- CrAu2Ni (I-4m2), on the lattice of CrPt2Ni: PBEsol+DMFT largest persistent d-electron local moment in the paramagnet 3.806 μ_B, maximum instantaneous local moment of a d shell 3.981 μ_B
- CoNi3Cu2 (P3m1): PBEsol+DMFT largest persistent d-electron local moment in the paramagnet 0.978 μ_B, maximum instantaneous local moment of a d shell 1.667 μ_B, mass enhancement factor 2.225
- NbWCo10 (P312), at 1.5 GPa: PBEsol+DMFT largest persistent d-electron local moment in the paramagnet 0.479 μ_B, maximum instantaneous local moment of a d shell 1.732 μ_B, mass enhancement factor 1.681
- LaFeCN (P4/nmm), at 5 GPa: PBEsol+DMFT largest persistent d-electron local moment in the paramagnet 0.231 μ_B, maximum instantaneous local moment of a d shell 1.745 μ_B, mass enhancement factor 1.394
- Ti2VMoS8 (Pmm2): PBEsol+DMFT largest persistent d-electron local moment in the paramagnet 0.263 μ_B, maximum instantaneous local moment of a d shell 1.799 μ_B, mass enhancement factor 1.242
- NbS (I41md): PBEsol+DMFT largest persistent d-electron local moment in the paramagnet 0.097 μ_B, maximum instantaneous local moment of a d shell 1.707 μ_B, mass enhancement factor 1.106
- Sc3RhCo2 (I4/mmm), at 4.5 GPa: PBEsol+DMFT largest persistent d-electron local moment in the paramagnet 0.240 μ_B, maximum instantaneous local moment of a d shell 1.424 μ_B, mass enhancement factor 1.409
- VSnTeS2Se (Cm): PBEsol+DMFT largest persistent d-electron local moment in the paramagnet 1.198 μ_B, maximum instantaneous local moment of a d shell 2.106 μ_B, mass enhancement factor 2.071
- VPt3Se6Te2 (P3m1), +2% uniaxial strain along [11-20]: PBEsol+DMFT largest persistent d-electron local moment in the paramagnet 2.075 μ_B, maximum instantaneous local moment of a d shell 2.493 μ_B
- Sc4TiMnPt6 (P-3m1): PBEsol+DMFT largest persistent d-electron local moment in the paramagnet 3.516 μ_B, maximum instantaneous local moment of a d shell 3.677 μ_B
- Co8Mn3FeGa4 (Pm-3m): PBEsol+DMFT largest persistent d-electron local moment in the paramagnet 3.270 μ_B, maximum instantaneous local moment of a d shell 3.486 μ_B
- Co3Ag3Cu (Cm): PBEsol+DMFT largest persistent d-electron local moment in the paramagnet 1.450 μ_B, maximum instantaneous local moment of a d shell 1.794 μ_B, mass enhancement factor 4.470
- Fe6ZnGe (P4/mmm): PBEsol+DMFT largest persistent d-electron local moment in the paramagnet 1.866 μ_B, maximum instantaneous local moment of a d shell 2.356 μ_B
- beta-MnO2 (P42/mnm): PBEsol+DMFT largest persistent d-electron local moment in the paramagnet 2.903 μ_B, maximum instantaneous local moment of a d shell 3.106 μ_B
- thortveitite-type manganese(II) pyrovanadate, -2.4% biaxial strain in the (001) plane, other dimensions held: PBEsol+DMFT largest persistent d-electron local moment in the paramagnet 4.787 μ_B, maximum instantaneous local moment of a d shell 4.810 μ_B
- Fe5Si7 (I4mm): PBEsol+DMFT largest persistent d-electron local moment in the paramagnet 0.347 μ_B, maximum instantaneous local moment of a d shell 1.665 μ_B, mass enhancement factor 1.452
- MnNi2 (P21/m): PBEsol+DMFT largest persistent d-electron local moment in the paramagnet 3.031 μ_B, maximum instantaneous local moment of a d shell 3.322 μ_B
- CaFeOTe (P21/m): PBEsol+DMFT largest persistent d-electron local moment in the paramagnet 3.768 μ_B, maximum instantaneous local moment of a d shell 3.803 μ_B
- Os4Ni5 (I4/mmm): PBEsol+DMFT largest persistent d-electron local moment in the paramagnet 0.151 μ_B, maximum instantaneous local moment of a d shell 1.066 μ_B, mass enhancement factor 1.313
- NbZr3Se5Te3 (P3m1): PBEsol+DMFT largest persistent d-electron local moment in the paramagnet 0.362 μ_B, maximum instantaneous local moment of a d shell 1.747 μ_B, mass enhancement factor 1.195
- MnAu3Mg (P2_1/m): PBEsol+DMFT largest persistent d-electron local moment in the paramagnet 3.778 μ_B, maximum instantaneous local moment of a d shell 3.868 μ_B
- FePt4Pd4 (I4/mmm), on the lattice of FePt4Ni4: PBEsol+DMFT largest persistent d-electron local moment in the paramagnet 2.779 μ_B, maximum instantaneous local moment of a d shell 2.940 μ_B
- Pd4HgO8 (R-3m), on the lattice of Pd4ZnO8: PBEsol+DMFT largest persistent d-electron local moment in the paramagnet 0.561 μ_B, maximum instantaneous local moment of a d shell 1.228 μ_B, mass enhancement factor 1.300
- ScMnPt2 (P4/mmm), -2.4% biaxial strain in the (001) plane: PBEsol+DMFT largest persistent d-electron local moment in the paramagnet 3.581 μ_B, maximum instantaneous local moment of a d shell 3.724 μ_B
- trirutile Ta2VO6, -1% biaxial strain in the (100) plane: PBEsol+DMFT (remark: not the ground state) largest persistent d-electron local moment in the paramagnet 2.884 μ_B, maximum instantaneous local moment of a d shell 2.989 μ_B
- Fe7InN2 (Fm-3m), +0.75% biaxial strain in the (001) plane: PBEsol+DMFT largest persistent d-electron local moment in the paramagnet 2.707 μ_B, maximum instantaneous local moment of a d shell 2.881 μ_B
- VPd3 (P6_3/mmc): PBEsol+DMFT largest persistent d-electron local moment in the paramagnet 1.313 μ_B, maximum instantaneous local moment of a d shell 2.273 μ_B, mass enhancement factor 2.119
- TiTaCo (Fmmm): PBEsol+DMFT largest persistent d-electron local moment in the paramagnet 0.160 μ_B, maximum instantaneous local moment of a d shell 1.621 μ_B, mass enhancement factor 1.180
- ScIrRuB2 (I-4m2): PBEsol+DMFT largest persistent d-electron local moment in the paramagnet 0.092 μ_B, maximum instantaneous local moment of a d shell 1.486 μ_B, mass enhancement factor 1.050
- Fe3Ge (Fm-3m), +1% uniaxial strain along [111]: PBEsol+DMFT largest persistent d-electron local moment in the paramagnet 2.354 μ_B, maximum instantaneous local moment of a d shell 2.610 μ_B
- Nb2NiBi (P2_1/m), -0.5% biaxial strain in the (010) plane: PBEsol+DMFT largest persistent d-electron local moment in the paramagnet 0.136 μ_B, maximum instantaneous local moment of a d shell 1.749 μ_B, mass enhancement factor 1.228
- Sc3NiGa3Ge2 (P-62m): PBEsol+DMFT largest persistent d-electron local moment in the paramagnet 0.088 μ_B, maximum instantaneous local moment of a d shell 1.006 μ_B, mass enhancement factor 1.065